Calculated properties

## tetragonal SnSr₅Zn₂ (I4/mcm)
r²SCAN results
smallest zinc–zinc separation d_min: 2.50 Å
NN Sr–Zn separation: 3.41 Å
NN Sr–Sn separation: 3.54 Å

## tetragonal Al₃Au₄Cu (I4/mmm)
r²SCAN results
NN Au–Al separation: 2.69 Å
NN Cu–Au separation: 2.73 Å

## orthorhombic Ag₂Au (Cmcm)
r²SCAN results
smallest silver–silver separation d_min: 2.89 Å
NN Ag–Au separation: 2.89 Å

## ZrCu3 (Pmmn)
r²SCAN results
smallest copper–copper separation d_min: 2.50 Å
NN Zr–Cu separation: 2.68 Å

## tetragonal AlCFeY₂ (P4/mmm)
r²SCAN results
NN Fe–C separation: 1.88 Å
NN Y–C separation: 2.50 Å
NN Y–Al separation: 3.13 Å

## triclinic C₁₈H₁₁BrCl₂N₂O (P1̄)
r2SCAN+rVV10 results
NN C–Br separation: 1.91 Å

## trigonal MgO (P3m1)
r²SCAN results
NN Mg–O separation: 1.97 Å

## monoclinic Br₅ClNa₆ (C2/m)
r2SCAN+rVV10 results
NN Na–Cl separation: 2.85 Å
NN Na–Br separation: 2.91 Å

## orthorhombic InScTi₂ (Cmcm)
r²SCAN results
smallest titanium–titanium separation d_min: 2.87 Å
NN Sc–In separation: 2.98 Å

## cubic F₆NiNp (Fm3̄m)
r2SCAN+U results
NN Ni–F separation: 1.99 Å
NN Np–F separation: 2.17 Å

## Mg3IrAg2In3 (P-62m)
r²SCAN results
NN Mg–Ir separation: 2.66 Å
NN Ir–In separation: 2.88 Å
NN Mg–Ag separation: 2.92 Å

## orthorhombic Ag₄Ca₄Sr₃ (Immm)
r²SCAN results
NN Ca–Ag separation: 3.12 Å
NN Sr–Ag separation: 3.36 Å

## InGaWO6 (P-31c)
r²SCAN results
NN W–O separation: 1.92 Å
NN Ga–O separation: 1.97 Å
NN In–O separation: 2.19 Å

## tetragonal Ca₂MoNi₃P₄ (P4̄m2)
r²SCAN results
NN Ni–P separation: 2.26 Å
NN Mo–P separation: 2.39 Å
NN Ca–P separation: 2.96 Å

## tetragonal CaCu₂Ga₂ (I4/mmm)
r²SCAN results
smallest copper–copper separation d_min: 2.44 Å
NN Cu–Ga separation: 2.47 Å
NN Ca–Cu separation: 3.15 Å

## triclinic B₂Ba₂Fe₂MgO₁₈P₄ (P1̄)
r2SCAN+U results
NN B–O separation: 1.39 Å
NN P–O separation: 1.50 Å
NN Mg–O separation: 1.94 Å
NN Fe–O separation: 1.97 Å
NN Ba–O separation: 2.72 Å